compound & space group & case & functional & remark & result \\
\hline
AlInBeTeSe3 & #1 & - & r2SCAN & - & shear modulus (Hill average) 24.96 GPa; Young's modulus (Hill average) 62.89 GPa; highest zone-centre vibration of the computed cell 462.3 cm⁻¹; energy of mixing from BeInAlSe4 and BeInAlTe4 in the I-4 structure 12.66 meV/atom; Poisson's ratio (Hill average) 0.260; longitudinal speed of sound in a polycrystal 4.044 km/s \\
PbCdAs2 & #115 & on the lattice of CdSnAs2 & vdW-DF2 & - & density of states within about 0.2 eV of the Fermi level 0.224 states/eV per atom; mean Fermi velocity 4.067 10⁵ m/s \\
CsRbTe & P42/mmc & - & r2SCAN & - & static dielectric constant 5.9 \\
HfRu2Ge & P4/mmm & - & PET-OMAD-S (machine-learned potential) & without LO-TO splitting & highest zone-center phonon frequency 239 cm-1 \\
PtSnVSe6 & #8 & - & rVV10 & - & net magnetic moment 0.15 μB/atom \\
NaCl-type BaTe & - & - & LDA & - & calculated band gap 1.73 eV \\
PbSi3 & #12 & - & HSE06 & - & formation energy 0.30 eV/atom \\
antiperovskite MgCo3C & #221 & - & LDA & - & density of states within about 0.2 eV of the Fermi level 0.884 states/eV per atom; spin polarisation near the Fermi level -31.48 %; largest spin moment on one atom 0.310 μB \\
ScHf2N & #194 & - & PET-OMat-S (machine-learned potential) & - & bulk modulus 112 GPa \\
SiBr2Cl & #12 & at 2 GPa & evGW@r2SCAN & - & calculated band gap 7.15 eV \\
MgTi2Zn & P4mm & - & HSE06 & - & volume 17.4 Å³/atom \\
IrAuSe2 & #166 & - & PBEsol & - & elastic Debye temperature 200.7 K \\